We ran HSE06 on a Si dangling bond (backed by three C) near the interface of nitrided SiO2 on the polar faces of 4H-SiC (0.7 Å into the 4H-SiC from interface 1, the Si face, (0001), of 4H-SiC against nitrided SiO2, total charge 0, reaction: Si• + H2 → Si-H + H) (remark: one path at one site in one model; this method missed its lab check) and found that its E$_{IS}$ − E(DB⁰) − E(H$_2$, gas) is 0.24 eV, its E$_{TS}$ − E(DB⁰) − E(H$_2$, gas) is 0.85 eV and its reaction energy at infinite separation of reactants and products is 0.68 eV.